| Formula | Space group | Case | Theory | Remark | Result |
|---|---|---|---|---|---|
| BiRe2O6 | C2/c | relaxed using the r2SCAN functional, b the shortest axis and a the longest | HSE | - | product ρλ of resistivity and mean free path (constant mean free path, from the conductivity's mean over directions) 30.9 ×10⁻¹⁶ Ω m² |
| Si–O bond cleavage in Si(OSiH3)2(OH)-OSiH3 (SiO2 cluster model) by HF2⁻ and NH4⁺ in aqueous solution | - | extra explicit H2O: 3, etchant: 1 mol/L, preassociated, mechanism: associative | ωB97M-V/SMD//B3LYP-D4 | this method missed its lab check; the change with temperature is unreliable | Gibbs energy barrier at 80 °C (largest rise from the reactants or any minimum reached first) 68.3 kJ/mol; log10 of the Eyring rate per bond in s⁻¹ (80 °C, 1 mol/L of preassociated etchant) 2.8 |